Compound  Space group  System  Method  Result  experiment
MgWO4  Cmcm  -  SCAN  heat of formation -2.59 eV atom⁻¹  MgWO4 (P2/c): formation enthalpy -1518 kJ/mol
CGeSi3  R3m  -  AM05  average DOS within approximately ±0.2 eV of the Fermi level 0.122 states/eV per atom  -
low cristobalite (SiO2)  -  uniaxial strain ∥ [001]: +3%  hybrid DFT (HSE06)  mean strain normal to the load axis 0.406 %  -
TaV3C4  Pm-3m  -  PET-OMAD-S (machine-learned potential)  heat of formation -0.52 eV atom⁻¹  -
CsRb2MgI5  Immm  -  DFT-PBEsol  static dielectric constant 8.9  -
MgZnO2  P4/mmm  pressurized to 5 GPa  rigid-ion Morse (force field)  volume 9.0 Å³ per atom  -
Cd3SnSe4  I-42m  -  r²SCAN0  calculated Eg^dir 2.920 eV  -
NaLi2BN2  I4/mmm  -  DFT-PBEsol  me* 0.49 m_0  -